Simulation summary

Calculations on PbGeTe2 [#160] with r2SCAN+rVV10 yield a calculated band gap of 0.81 eV.

Calculations on rhodium(III) oxide [#167] with HSEsol yield a calculated band gap of 2.55 eV. Experiment gives it a band gap of 1.4 eV (I).

With r2SCAN+rVV10, we obtain for CdTe3 [#15] a calculated band gap of 0.25 eV.

With HSE, we obtain for Sc4Hf2Si6O19N2 [#12] a calculated band gap of 4.13 eV.

With HSE, we obtain for CaTa2N4 [C2/m] a calculated band gap of 2.18 eV.

With r²SCAN, we obtain for LiCa2Ga2N2H [#139] a calculated band gap of 0.00 eV.

With HSE, we obtain for Mg3HgTe4 [#121] a calculated band gap of 2.28 eV.

With r²SCAN, we obtain for γ-magnesium orthogermanate a calculated band gap of 4.13 eV. Experiment gives Mg2GeO4 (spinel, Fd-3m) an optical gap of 5.1 eV (film, spectroscopic ellipsometry).

With r²SCAN, we obtain for Gd5Y3O12 [#24] a calculated band gap of 4.12 eV.

Calculations on Te3O7 [#15] with HSE06+D3 yield a calculated band gap of 1.46 eV.

With r2SCAN+U, we obtain for Lu4HfTi3O14 [#9] a calculated band gap of 3.60 eV.

With r²SCAN, we obtain for Cu2Pt4SiB2S10 [#17] a calculated band gap of 0.67 eV.